Simulation summary

At the HSE06+D3 level, HfTaN3 (R-3) shows a volume of 12 Å³ per atom.
According to r²SCAN, LiZnGaSi3AsSe (R-3m) has a magnetic moment of 0.0 μB/atom.